## bixbyite In2O3 in Ia-3, Bi on In's site, charge +1, spin 1/2, on the In site with 6 O at a mean 2.19 Å, about C2 symmetry, nucleus: In with 6 O at 2.15 to 2.20 Å, 3.89 Å from the atom with the most spin, mean of 2 alike
DD-PBE0 on HSE06 geometries results
quadrupolar coupling constant C_Q of ¹¹⁵In: 154 MHz
spin density integrated over the atom's Voronoi cell: 0.001 electrons